Task: estimate the DFT (PBE) result for the lithium nitride Li3N [P6/mmm, #191] (remark: doubtful).
Answer: lowest optical phonon at the zone centre (negative if imaginary) -65.92 cm⁻¹, mean electronic relative permittivity 5.883 and long-wavelength refractive index (mean over directions) 2.425
When it is measured, the refractive index is 2.12 (at 589 nm).

Q: What does MACE-MPA-0+D3(BJ) (machine-learned potential) give for AsGa4P2Sb [P-42m, #111]?
A: The lowest optical phonon at the zone centre (negative if imaginary) is 71.28 cm⁻¹.